DFT results

| formula | space group | system | theory | remark | result |
|---|---|---|---|---|---|
| C10H8AgN3O2 | No. 13 | electrons in the conduction band | HSE06+SOC | - | thermopower S with 1e+18 carriers/cm³ at 900 K -759 μV K⁻¹; thermopower S with 1e+19 carriers/cm³ at 900 K -561 μV K⁻¹; thermopower S with 1e+20 carriers/cm³ at 900 K -363 μV K⁻¹; thermopower S with 1e+21 carriers/cm³ at 900 K -167 μV K⁻¹ |
| anti-Ruddlesden–Popper Ca4As2O | I4/mmm | - | r²SCAN+SOC | - | intrinsic σ/τ at 900 K 0.00043 ×10¹⁸ per Ω m s |
| In3AgSb2Te2 | No. 115 | - | r²SCAN+rVV10 | may be too low, without LO-TO splitting | maximum phonon frequency 190 cm⁻¹ |
| NiTaS5 | No. 63 | - | r²SCAN+rVV10 | - | square root of the per-axis mean-square displacement (MSD) of Ni at 0 K 0.040 Å; square root of the per-axis mean-square displacement (MSD) of Ta at 0 K 0.030 Å; square root of the per-axis mean-square displacement (MSD) of S at 0 K 0.050 Å |